DFT results

LDA run on Ca6Ni2PdIn3 [Cmmm] (remark: doubtful: it includes the strain energy of another functional's geometry) finished: alloy formation enthalpy from the P4/mmm parent compounds Ca2PdIn and Ca2NiIn = 2.491 meV per atom